DFT results

When BaMgIn₂ (R3̄m) is calculated with r²SCAN, the hyperbolic bandwidth is 0.00 eV and the mean imaginary dielectric constant ε₂ due to interband transitions at wavelengths of 800 to 2500 nm is 31.
When V₆FeNi (Pm3̄) is calculated with r²SCAN, the net magnetic moment μ is 0.00 μB/atom.
When Ti₃Si₄ (Cmcm) is calculated with r²SCAN, the bulk elastic modulus is 142 GPa.
When LuPS₄ (P1̄) is calculated with r2SCAN+rVV10, the calculated electronic band gap is 2.34 eV.
We ran r2SCAN+rVV10 on AlPo (P63/mmc) and found that its CBM effective mass is 0.36 m₀.
When LaInTeO₆ (P312) is calculated with r2SCAN + spin-orbit coupling, the band gap Eg including spin-orbit coupling (r2SCAN) is 3.60 eV.
When ZrMnNiSi2 (I-4m2) is calculated with r²SCAN, the absorption cross section per unit volume of a small sphere in water from 400 to 700 nm is 14 μm²/μm³ and the absorption cross section per unit volume of a small sphere in water from 700 to 1350 nm is 5.0 μm²/μm³.
We ran r²SCAN on Rb3Au7 (Cmmm) and found that its shortest Au–Au distance is 2.65 Å and its nearest-neighbour bond length d(Rb–Au) is 3.47 Å.
We ran r²SCAN on BaCa₂LaIn₄ (R3̄m) and found that its reflectivity at 450 nm is 64 %, its reflectivity at 550 nm is 63 %, its reflectivity at 633 nm is 63 % and its reflectivity at 650 nm is 62 %.
When (NH₄)₂Ge₇O₁₅ (C2/c) is calculated with r²SCAN, the average atomic basin volume of nitrogen from Bader analysis is 15.3 Å³, the average atomic basin volume of hydrogen from Bader analysis is 2.6 Å³, the average atomic basin volume of germanium from Bader analysis is 7.5 Å³ and the average atomic basin volume of oxygen from Bader analysis is 15.9 Å³.
We ran r²SCAN on V₂B (I4/mcm) and found that its ρλ along the worst axis is 14.4 ×10⁻¹⁶ Ω m².
When ZrNiAs (P6̄m2) is calculated with r²SCAN, the average atomic basin volume of zirconium from Bader analysis is 14.1 Å³, the average atomic basin volume of nickel from Bader analysis is 14.4 Å³ and the average atomic basin volume of arsenic from Bader analysis is 19.4 Å³.
We ran r2SCAN+rVV10 on PtGa₂I₄Br₄ (C2/m) and found that its zz component of the Ga electric-field-gradient tensor in its principal axis system is 7.08 ×10²¹ V/m², its electric field gradient asymmetry η at the gallium nucleus is 0.64, its absolute value of eQV_zz/h at the gallium nucleus is 29.3 MHz, its position of the highest-frequency peak in the gallium NQR spectrum is 15.6 MHz, its zz component of the I electric-field-gradient tensor in its principal axis system is -62.0 ×10²¹ V/m² and its electric field gradient asymmetry η at the iodine nucleus is 0.42.
When Cs₂SrAs₂O₇ (C2/c) is calculated with r²SCAN, the zz component of the Cs electric-field-gradient tensor in its principal axis system is -5.93 ×10²¹ V/m², the electric field gradient asymmetry η at the cesium nucleus is 0.46, the absolute value of eQV_zz/h at the cesium nucleus is 0.492 MHz, the position of the highest-frequency peak in the cesium NQR spectrum is 0.103 MHz, the zz component of the Sr electric-field-gradient tensor in its principal axis system is 3.62 ×10²¹ V/m² and the electric field gradient asymmetry η at the strontium nucleus is 0.34.
We ran r²SCAN on VW₄Mo₂ (P1̄) and found that its shear modulus is 136 GPa, its Young's modulus E is 353 GPa, its Poisson ratio (ν) is 0.30, its D_calc is 15 g/cm3, its incompressibility K is 289 GPa and its elastic anisotropy (universal index) is 0.12.
When Cr₂Pt₉Ge (P4/mmm) is calculated with r²SCAN, the average Bader charge of Cr is 1.19 e, the average Bader charge of Pt is -0.35 e and the average Bader charge of Ge is 0.80 e.
When CuPSe4 (C2/c) is calculated with r2SCAN+rVV10 shifted to the HSE06 gap, the RI at 589 nm (24° from the c axis) is 2.77, the nb(589 nm) is 3.05 and the index of refraction at 589 nm along a principal axis tilted 40° from a is 4.24.
When EuLuPd2 (P4/mmm) is calculated with r²SCAN, the absorption cross section per unit volume of a small sphere in water from 400 to 700 nm is 30 μm²/μm³ and the absorption cross section per unit volume of a small sphere in water from 700 to 1350 nm is 6.2 μm²/μm³.
We ran r2SCAN+rVV10 shifted to the HSE06 gap on C₃₂H₃₄B₂N₄O₄ (P1̄) and found that its calculated absorption onset relative to the band gap is 0.38 eV, its energy at which direct absorption first reaches 10 per micrometre is 2.43 eV, its direct optical absorption coefficient α at λ = 589 nm is 1.4 per μm and its ideal PCE at 0.5 μm absorber thickness (direct transitions only) is 14.0 %.
We ran r²SCAN on CrNi (P4/mmm) and found that its absorption cross section per unit volume of a small sphere in water from 400 to 700 nm is 8.1 μm²/μm³ and its absorption cross section per unit volume of a small sphere in water from 700 to 1350 nm is 4.2 μm²/μm³.
We ran r2SCAN+rVV10 on BiS2 (C2/m) and found that its ratio of bulk to shear moduli (K/G) is 1.83, its longitudinal sound velocity vL is 3.22 km/s, its S-wave velocity VS is 1.81 km/s, its average sound speed v_avg is 2.02 km/s, its θD is 208 K and its lower limit of lattice thermal conductivity is 0.46 W m⁻¹ K⁻¹.
When Eu2BiVO6 (Cmc21) is calculated with r2SCAN shifted to the HSE06 gap, the calculated absorption onset relative to the band gap is 0.07 eV, the energy at which direct absorption first reaches 10 per micrometre is 1.09 eV, the direct optical absorption coefficient α at λ = 589 nm is 5.0 per μm and the ideal PCE at 0.5 μm absorber thickness (direct transitions only) is 29.0 %.
We ran r²SCAN on Ag5InSn2 (I4/mmm) and found that its number of 5s electrons per tin atom in filled states is 1.6, its barycentre of the filled part of the Sn 5s band referenced to the Fermi energy is -7.21 eV, its number of 5p electrons per tin atom in filled states is 3.0 and its barycentre of the filled part of the Sn 5p band referenced to the Fermi energy is -3.33 eV.
We ran r²SCAN on Zr5Ir (C2/m) and found that its intraband plasma frequency is 3.90 eV, its root-mean-square Fermi velocity is 3.32 ×10⁵ m/s, its bulk resistivity × electron mean free path is 11.5 ×10⁻¹⁶ Ω m², its minimum plasma frequency is 3.22 eV, its ħω_p (max) is 4.95 eV and its resistivity scaling figure of merit ρλ for the best axis is 7.23 ×10⁻¹⁶ Ω m².
We ran r2SCAN+U on K₂MnCl₂F₂ (I4/mmm) and found that its spacing between the uppermost valence band and the next one of like spin is 0.30 eV.
We ran r²SCAN on Li₄Sc₃PuS₈ (R3̄m) and found that its ab-plane hole mass is 4.6 m₀.
We ran r2SCAN+U on Ba₂TmCu₃O₆ (P4/mmm) and found that its number of 5p electrons per barium atom in filled states is 5.9, its occupied Ba 5p band center relative to the valence band maximum is -11.44 eV, its number of 5d electrons per thulium atom in filled states is 1.2, its occupied Tm 5d band center relative to the valence band maximum is -3.79 eV, its number of 3d electrons per copper atom in filled states is 9.4 and its occupied Cu 3d band center relative to the valence band maximum is -3.47 eV.
When KFe2Mo2O10H3 (C2/m) is calculated with r2SCAN+U, the antiferromagnetic ordering temperature is 8.4 K, the magnetic ordering temperature in the mean-field approximation is 25 K, the θCW is -36 K, the spin wave (SW) bandwidth WSW is 3.7 meV and the maximum magnon velocity v_max is 1.4 km/s.
When La₅Si₄ (P4₁2₁2) is calculated with r²SCAN, the magnetic polarization J is 0.091 T and the degree of spin polarisation at the Fermi energy is 23 %.
We ran r2SCAN+rVV10 on C₁₇H₁₂BrNO (P1̄) and found that its average Bader charge of C is 0.08 e, its average Bader charge of H is 0.11 e, its average Bader charge of O is -1.24 e, its average Bader charge of N is -1.32 e and its average Bader charge of Br is -0.11 e.
When LiAlSbS₄ (Imma) is calculated with r²SCAN, the calculated electronic band gap is 0.00 eV.
We ran r²SCAN on HfZr₂TiN₄ (P2/m) and found that its average Bader charge of Hf is 2.14 e, its average Bader charge of Zr is 1.95 e, its average Bader charge of Ti is 1.78 e and its average Bader charge of N is -1.96 e.